{"compound": "Ru(0001)-(1×1)-H with H in all fcc hollows", "system": "adsorbed atomic O, coverage 0.99 per nm²", "method": "r²SCAN on r²SCAN+rVV10 geometries", "remark": "at best metastable, as a reacted form is lower; a bond of the surface opens", "Φ_(surface+adsorbate) [eV]": 5.15}